DFT results

crystal  symmetry  case  functional  result
PtHgCl6  C2/m, No. 12  -1.5% uniaxial strain along [001]  r2SCAN+D3(BJ)  volume 24.4 Å³/atom
H2InBr5  P1, No. 1  -  rVV10  volume 27.6 Å³/atom
NiCuSb2  P-3m1  +2% biaxial strain in the (11-20) plane  TPSS  density of states within about 0.2 eV of the Fermi level 0.380 states/eV per atom; mean Fermi velocity 7.337 10⁵ m/s
copper carbodiimide (CuCN2)  Cmcm, No. 63  on the lattice of NiCN2  PET-OMat-S (machine-learned potential)  highest zone-centre vibration of the computed cell 1985 cm⁻¹